r2SCAN run on Sr2MgAu4In3 (C222), lithium dopant on a gold site (site 1 of 3), 1 in 12 finished: electronic DOS in a window of about ±0.4 eV centered on the Fermi energy = 0.483 states/eV per atom